- amorphous Si0.45Y0.29Al0.17B0.09O1.15N0.38: r2SCAN+rVV10 (remark: a learned potential made the glass) density 3.526 g/cm3, elastic modulus (E) 111 GPa, mean coordination of the cations 4.67, average bond distance 1.945 Å, formation energy E_f -2.74 eV per atom
- amorphous Si0.87B0.13O0.65N0.86: r2SCAN+rVV10 (remark: a learned potential made the glass) density 2.684 g/cm3, elastic modulus (E) 161 GPa, mean coordination of the cations 3.88, average bond distance 1.674 Å, formation energy E_f -1.73 eV per atom
- amorphous Ga39Ta33Hf28 oxide: DFT (r2SCAN) (remark: a learned potential made the glass) static relative permittivity 14.8
- amorphous Te43Ge30Se17P10: DFT (r2SCAN) (remark: a learned potential made the glass) static relative permittivity 19.5
- amorphous Ge12Se50Te38: r2SCAN with HSE06's shift (remark: a learned potential made the glass) refractive index at 1550 nm 3.436
- amorphous Ta0.37Si0.35La0.28O1.02N0.68: hybrid DFT (HSE06) (remark: a learned potential made the glass) computed band gap (tail states included) 3.58 eV
- amorphous Ge27Se41Te20S12: r2SCAN+rVV10 (remark: a learned potential made the glass) density 4.274 g/cm3, elastic modulus (E) 15.5 GPa, mean number of nearest neighbours 2.55, average bond distance 2.420 Å, formation energy E_f -0.145 eV per atom
- amorphous Te87Ge13: DFT (r2SCAN) (remark: a learned potential made the glass) static relative permittivity 31.6
- amorphous Al2O3-MgO-Ta2O5 (36.4 mol% Al2O3 and 18.6 mol% Ta2O5, balance MgO): a learned potential density 4.665 g/cm3, number density (ρ_N) 82.20 atoms/nm³, average cation CN 4.918
- amorphous Ge47Se30Sb23: r2SCAN with HSE06's shift (remark: a learned potential made the glass) refractive index at 1550 nm 4.727
- amorphous B40Mo27W23Co10: DFT (r2SCAN) (remark: a learned potential made the glass) density 11.45 g/cm3, mean number of nearest neighbours 11.3, average bond distance 2.522 Å, formation energy E_f -0.0410 eV per atom
- amorphous Ge26Ag7Se45Te22: r2SCAN+rVV10 (remark: a learned potential made the glass) density 5.029 g/cm3, elastic modulus (E) 22.2 GPa, mean number of nearest neighbours 2.92, average bond distance 2.544 Å, formation energy E_f -0.0842 eV per atom
- amorphous SiO2-La2O3-TiO2 (21.2 mol% La2O3 and 18.2 mol% TiO2, balance SiO2): r2SCAN with HSE06's shift (remark: a learned potential made the glass) computed Tauc bandgap E_g 4.80 eV, refractive index at 633 nm 1.821
- amorphous Se62Sb23Ge15: DFT (r2SCAN) (remark: a learned potential made the glass) static relative permittivity 16.2
- amorphous Ta34Cu26Hf24Ti16: DFT (r2SCAN) (remark: a learned potential made the glass) density 12.27 g/cm3, mean number of nearest neighbours 12.4, average bond distance 2.915 Å, formation energy E_f 0.0990 eV per atom
- amorphous Hf0.52Sc0.24Si0.17Al0.07O0.74N0.74: r2SCAN with HSE06's shift (remark: a learned potential made the glass) computed Tauc bandgap E_g 3.55 eV, refractive index at 633 nm 2.330
- amorphous Si0.29B0.66H0.05 (mass density 2.212 g cm⁻³): r2SCAN with HSE06's shift (remark: a learned potential made the glass; this method failed a lab check: refractive index) refractive index at 633 nm 3.427
- amorphous WO3/SiO2-doped ZnO (17 mol% WO3 and 5 mol% SiO2): DFT (r2SCAN) (remark: a learned potential made the glass) static relative permittivity 12.8
- amorphous Si0.3C0.52N0.18 (mass density 2.565 g cm⁻³): r2SCAN+rVV10 (remark: a learned potential made the glass) elastic modulus (E) 233 GPa, mean number of nearest neighbours 3.43, average bond distance 1.717 Å, formation energy E_f 0.0583 eV per atom, mean normal stress (positive in compression) -3.3 GPa
- amorphous Te49Se46As5: r2SCAN+rVV10 (remark: a learned potential made the glass) density 5.131 g/cm3, elastic modulus (E) 17.7 GPa, mean number of nearest neighbours 2.20, average bond distance 2.609 Å, formation energy E_f 0.0941 eV per atom
- amorphous Si69Al17Ca14 oxide: r2SCAN+rVV10 (remark: a learned potential made the glass) density 2.487 g/cm3, elastic modulus (E) 69.3 GPa, mean coordination of the cations 4.30, average bond distance 1.801 Å, formation energy E_f -3.07 eV per atom
- amorphous Si0.19C0.7H0.11 (mass density 2.460 g cm⁻³): r2SCAN+rVV10 (remark: a learned potential made the glass) elastic modulus (E) 226 GPa, mean number of nearest neighbours 3.48, average bond distance 1.676 Å, formation energy E_f 0.413 eV per atom, mean normal stress (positive in compression) 3.0 GPa
- amorphous Al2O3-doped SiO2 (12.4 mol% Al2O3): DFT (r2SCAN) (remark: a learned potential made the glass) static relative permittivity 4.40
- amorphous ZnO-GeO2-SnO2 (30 mol% GeO2 and 16 mol% SnO2, balance ZnO): DFT (r2SCAN) (remark: a learned potential made the glass) static relative permittivity 11.6